Simulation summary

compound; symmetry; case; method; remark; result
Pb2TeSeO6; Pm, monoclinic; -3% uniaxial strain along [010]; DFT (PBEsol); -; "total energy per atom referenced to zero strain 3.503 meV per atom; uniaxial tensile stress (negative in compression) -2.205 GPa"
zincblende SiGe; F-43m, cubic; +2.25% shear strain between [110] and [001]; AM05; -; "total energy per atom referenced to zero strain 2.463 meV per atom; shear stress σ_s 1.584 GPa"
Ge2Si3; Imm2; -0.5% uniaxial strain along [001]; Tersoff (force field); -; "total energy per atom referenced to zero strain 0.166 meV per atom; uniaxial tensile stress (negative in compression) -0.510 GPa"
HfZrCN; P-6m2, hexagonal; -1% biaxial strain in the (0001) plane; DFT (PBEsol); doubtful: it includes the strain energy of another functional's geometry; total energy per atom referenced to zero strain -3.768 meV per atom
PbSnSTe; R3m, rhombohedral; -0.5% biaxial strain in the (0001) plane; DFT (PBEsol); -; "total energy per atom referenced to zero strain 0.321 meV per atom; avg. in-plane stress (+ = tension) -0.361 GPa"
ZnSiO3; R32; +3.6% uniaxial strain along [0001], other dimensions held; rigid-ion Morse (force field); -; "total energy per atom referenced to zero strain 16.42 meV per atom; uniaxial tensile stress (negative in compression) 15.90 GPa"
Ni5Pd3; I4/mmm, tetragonal; +1% biaxial strain in the (001) plane; MEAM (force field); -; "total energy per atom referenced to zero strain 1.521 meV per atom; avg. in-plane stress (+ = tension) 1.893 GPa"
Ru11Rh; Amm2, orthorhombic; -1.2% biaxial strain in the (010) plane; PET-OMat-S (machine-learned potential); -; "total energy per atom referenced to zero strain 7.460 meV per atom; avg. in-plane stress (+ = tension) -7.482 GPa"
ScGaN2; P4/mmm, tetragonal; +1.6% uniaxial strain along [110]; DFT (PBEsol); -; "total energy per atom referenced to zero strain 2.315 meV per atom; uniaxial tensile stress (negative in compression) 4.309 GPa"
BaCaTi2O6; P4/mmm, tetragonal; +0.75% biaxial strain in the (001) plane; rigid-ion Morse (force field); -; "total energy per atom referenced to zero strain 1.061 meV per atom; avg. in-plane stress (+ = tension) 1.847 GPa"
Mg6ZnO7; C2/m; +0.5% biaxial strain in the (100) plane; SevenNet-l3i5 (machine-learned potential); -; "total energy per atom referenced to zero strain 0.478 meV per atom; avg. in-plane stress (+ = tension) 1.574 GPa"
Au2WS4; P-42m; +3% uniaxial strain along [110], other dimensions held; PBE+D3(BJ); -; "total energy per atom referenced to zero strain 4.810 meV per atom; uniaxial tensile stress (negative in compression) 2.185 GPa"
MnZnOS; P3m1; -2.25% uniaxial strain along [0001]; SevenNet-l3i5 (machine-learned potential); -; "total energy per atom referenced to zero strain 1.717 meV per atom; uniaxial tensile stress (negative in compression) -1.422 GPa"
Zr2S3Se; -; two-dimensional structure, -0.8% biaxial strain in its plane; GFN1-xTB (tight binding); -; "total energy per atom referenced to zero strain 1.499 meV per atom; average in-plane stress (tensile positive) -0.792 N/m"
SnSi4Ge5; I-4, tetragonal; +1.6% uniaxial strain along [001]; PET-OMat-S (machine-learned potential); -; "total energy per atom referenced to zero strain 1.591 meV per atom; uniaxial tensile stress (negative in compression) 1.402 GPa"
GeSb2Se4; -; two-dimensional structure, -1% biaxial strain in its plane; rev-vdW-DF2; -; "total energy per atom referenced to zero strain 1.745 meV per atom; average in-plane stress (tensile positive) -1.225 N/m"
BaSrTi2O6; Pm; +2.4% biaxial strain in the (100) plane, other dimensions held; rigid-ion Morse (force field); doubtful; "total energy per atom referenced to zero strain 15.03 meV per atom; avg. in-plane stress (+ = tension) 7.549 GPa"
SnGe3Si8; P3m1, trigonal; +1.2% biaxial strain in the (0001) plane; DFT (PBEsol); -; "total energy per atom referenced to zero strain 3.349 meV per atom; avg. in-plane stress (+ = tension) 2.052 GPa"
MnO2; P4_2nm, tetragonal; +3% biaxial strain in the (001) plane, other dimensions held; PET-OMat-S (machine-learned potential); -; "total energy per atom referenced to zero strain 19.26 meV per atom; avg. in-plane stress (+ = tension) 9.520 GPa"
h-BN; P6_3/mmc, hexagonal; -0.75% biaxial strain in the (0001) plane; DFT-LDA; -; "total energy per atom referenced to zero strain 3.652 meV per atom; avg. in-plane stress (+ = tension) -8.831 GPa"
Mg3S2Se; P-3m1, trigonal; -2% biaxial strain in the (11-20) plane; PET-MAD-S 1.6 (machine-learned potential); -; "total energy per atom referenced to zero strain 7.689 meV per atom; avg. in-plane stress (+ = tension) -3.414 GPa"
SnSiO4; C2; +1% uniaxial strain along [100]; DFT (PBE); -; "total energy per atom referenced to zero strain 0.080 meV per atom; uniaxial tensile stress (negative in compression) 0.372 GPa"
Li2MgMnPd4; R-3m, rhombohedral; -3.6% biaxial strain in the (0001) plane, other dimensions held; PET-OMat-S (machine-learned potential); -; "total energy per atom referenced to zero strain 29.00 meV per atom; avg. in-plane stress (+ = tension) -9.692 GPa"
Pb2InNbO6; Amm2, orthorhombic; -2% biaxial strain in the (100) plane; SevenNet-0 (machine-learned potential); -; "total energy per atom referenced to zero strain 3.856 meV per atom; avg. in-plane stress (+ = tension) -2.184 GPa"